Crystal  Symmetry  Theory  Result
C4H14CaN2O7  No. 2  r2SCAN+rVV10  average QTAIM charge of Ca 1.65 e; average QTAIM charge of C 1.04 e; average QTAIM charge of O -1.30 e; average QTAIM charge of N -1.15 e; average QTAIM charge of H 0.40 e
BaGaBi2  P4/mmm  r2SCAN+rVV10  Ba–Ga nearest-neighbor distance 3.48 angstrom; nearest-neighbour spacing d(Bi–Bi) 3.48 angstrom